formula & system & theory & remark & lg(k$_{rev}$/s⁻¹) at 300 °C, site-normalised, unit coverages \\
\hline
HCOOH(ads) → CHOH(ads) + O(ads) on Ru(0001) at a PhEt precoverage of 1.3 nm⁻² & 1.59 nm² cell, PhEt: ethylbenzene & harmonic transition-state theory on optB88-vdW//rev-vdW-DF2 & the same calculation in rev-vdW-DF2 missed its lab check on clean surfaces' barriers; an adsorbed state may be short-lived & 4.0 \\